[PET-OMat-S (machine-learned potential)] C₃PbSi₂ [P6₃mc]: arithmetic mean of the Voigt and Reuss shear moduli = 107.9 GPa, Hill-averaged Young's modulus = 261.4 GPa, single-crystal elastic constant C11 = 302.6 GPa, single-crystal elastic constant C12 = 76.34 GPa, single-crystal elastic constant C13 = 55.71 GPa, single-crystal elastic constant C33 = 381.6 GPa